Mg3NiO4 (Pm-3m)
functional: r2SCANh
E_g (r2SCANh): 4.52 eV
offset of the lowest direct bandgap above the fundamental bandgap with the r2SCANh hybrid functional: 0.19 eV